Calculated properties

Crystal & Case & Method & Calculated largest energy gap near the Fermi level [eV] & Calculated E$_{LUMO}$ − E$_{HOMO}$ [eV] \\
\hline
InSnSe$_{3}$ (indium tin selenide) & freestanding sheet & hybrid DFT (HSE06) & 1.562 & 1.562 \\